DFT results

According to ωB97M-V/SMD//B3LYP-D4, the aqueous cleavage of the Ge-O bond of Ge(OGeH3)(OH)2-OGeH3 (a cluster model of GeO2) by OH⁻ (3 further explicit waters, etchant at 1 mol/L, associative path) (remark: this method missed its lab check) has a largest free energy barrier at 25 °C measured from the reactants or any preceding minimum of 38.4 kJ/mol and a base-10 logarithm of the per-bond Eyring rate in s⁻¹ at 25 °C and an etchant concentration of 1 mol L⁻¹ of 6.1.

According to PBE0-D3(BJ)/SMD//B3LYP-D4, the aqueous cleavage of the Si-N bond of Si(NHSiH3)(NH2)2-NHSiH3 (a cluster model of silicon nitride) by HF with HCl (3 further explicit waters, etchant at 1 mol/L, its parts already together, associative path) (remark: this method missed its lab check; probably overstates the barrier, as another protonated group would leave first; ωB97M-V's Si-N barriers are far below those from measured etch rates) has a largest free energy barrier at 25 °C measured from the reactants or any preceding minimum of 50.1 kJ/mol and a base-10 logarithm of the per-bond Eyring rate in s⁻¹ at 25 °C and a pre-associated etchant concentration of 1 mol L⁻¹ of 4.0.

According to ωB97M-V/C-PCM//B3LYP-D4, Si-H bond scission in Si(SiH3)(OH)2-H by HF plus H3O⁺ in aqueous solution (model of silicon) (3 further explicit waters, etchant at 1 mol/L, its parts already together, associative path) (remark: this method missed its lab check) has a largest free energy barrier at 25 °C measured from the reactants or any preceding minimum of 74.8 kJ/mol and a base-10 logarithm of the per-bond Eyring rate in s⁻¹ at 25 °C and a pre-associated etchant concentration of 1 mol L⁻¹ of -0.3.

According to r2SCAN-D4/SMD//B3LYP-D4, the aqueous cleavage of the Si-C bond of SiF3-CH2SiH3 (a cluster model of SiC or SiCO) by OH⁻ with N(CH3)4⁺ (3 further explicit waters, etchant at 1 mol/L, its parts already together, associative path) (remark: this method missed its lab check) has a largest free energy barrier at 25 °C measured from the reactants or any preceding minimum of 124.2 kJ/mol and a base-10 logarithm of the per-bond Eyring rate in s⁻¹ at 25 °C and a pre-associated etchant concentration of 1 mol L⁻¹ of -9.0.

According to ωB97M-V/SMD//B3LYP-D4, aqueous-phase Hf–O bond scission in the cluster model Hf(OH)3–OY(OH)2(H2O) of doped or mixed HfO2, etchant H2O2 with its O–O bond unbroken (3 further explicit waters, etchant at 1 mol/L, a path on which the metal first binds the new group) (remark: this method missed its lab check; the metal has fewer neighbors than in many solids, so may react far more easily than its film; the metal may hold too few waters; ωB97M-V's barriers on metals are below measured ones; forms with a further bridge, which can be much lower, were left out) has a largest free energy barrier at 25 °C measured from the reactants or any preceding minimum of 61.4 kJ/mol and a base-10 logarithm of the per-bond Eyring rate in s⁻¹ at 25 °C and an etchant concentration of 1 mol L⁻¹ of 2.0.

According to r2SCAN-D4/SMD//B3LYP-D4, aqueous-phase scission of the silicon–oxygen bond in SiF3-OSiH3 (a molecular model for SiO2) by HF (no further explicit waters, etchant at 1 mol/L, associative path) (remark: this method missed its lab check) has a largest free energy barrier at 25 °C measured from the reactants or any preceding minimum of 92.6 kJ/mol and a base-10 logarithm of the per-bond Eyring rate in s⁻¹ at 25 °C and an etchant concentration of 1 mol L⁻¹ of -3.4.

At the PBE0-D3(BJ)/SMD//B3LYP-D4 level, ZrF3–OZr(OH)3 + H3O⁺(aq) (Zr–O acid hydrolysis, ZrO2 cluster model) (3 further explicit waters, etchant at 1 mol/L, hydrolysis) (remark: this method missed its lab check; the metal has fewer neighbors than in many solids, so may react far more easily than its film; the metal may hold too few waters; ωB97M-V's barriers on metals are below measured ones; forms with a further bridge, which can be much lower, were left out) shows a largest free energy barrier at 25 °C measured from the reactants or any preceding minimum of 51.5 kJ/mol and a base-10 logarithm of the per-bond Eyring rate in s⁻¹ at 25 °C and an etchant concentration of 1 mol L⁻¹ of 3.8.

At the ωB97M-V/C-PCM//B3LYP-D4 level, the breaking of the silicon–oxygen bond of Si(OH)F2-OSi(OH)3, a cluster mimicking SiO2, by the F⁻ anion with the NH4⁺ cation in water (3 further explicit waters, etchant at 1 mol/L, its parts already together, an alternative to the lowest path found, associative path) (remark: this method missed its lab check) shows a largest free energy barrier at 25 °C measured from the reactants or any preceding minimum of 79.1 kJ/mol.

According to r2SCAN-D4/SMD//B3LYP-D4, aqueous Ge-O scission with HF2⁻ as the etching species (Ge(OH)3-OGe(OH)3 cluster for GeO2) (4 further explicit waters, etchant at 1 mol/L, associative path) (remark: this method missed its lab check) has a largest free energy barrier at 25 °C measured from the reactants or any preceding minimum of 19.8 kJ/mol and a base-10 logarithm of the per-bond Eyring rate in s⁻¹ at 25 °C and an etchant concentration of 1 mol L⁻¹ of 9.3.

At the ωB97M-V/SMD//B3LYP-D4 level, the wet-etch step in which HF and H3O⁺ in water jointly break the Y-O bond of the Y2O3 cluster model Y(OH)2(H2O)-OY(OH)2(H2O) (3 further explicit waters, etchant at 1 mol/L, its parts already together, an alternative to the lowest path found, a path on which the metal first binds the new group) (remark: this method missed its lab check; the metal has fewer neighbors than in many solids, so may react far more easily than its film; the metal may hold too few waters; ωB97M-V's barriers on metals are below measured ones; forms with a further bridge, which can be much lower, were left out) shows a largest free energy barrier at 25 °C measured from the reactants or any preceding minimum of 47.0 kJ/mol.

According to LC-ωPBE-D3(BJ)/SMD//B3LYP-D4, water attack on cluster-modeled InAs (In(OH)2(H2O)-AsH2) with In-As bond rupture in aqueous solution (6 further explicit waters, in pure water, hydrolysis) (remark: this method missed its lab check; the metal has fewer neighbors than in many solids, so may react far more easily than its film; the metal may hold too few waters; ωB97M-V's barriers on metals are below measured ones) has a largest free energy barrier at 25 °C measured from the reactants or any preceding minimum of 84.7 kJ/mol and a log10(k_Eyring/s⁻¹) per bond at 25 °C in pure water of -2.1.

According to ωB97M-V/SMD//B3LYP-D4, the aqueous cleavage of the Si-N bond of SiF3-NHSiH3 (a cluster model of silicon nitride) by HF2⁻ (2 further explicit waters, etchant at 1 mol/L, an alternative to the lowest path found, associative path) (remark: this method missed its lab check; ωB97M-V's Si-N barriers are far below those from measured etch rates) has a largest free energy barrier at 25 °C measured from the reactants or any preceding minimum of 30.1 kJ/mol.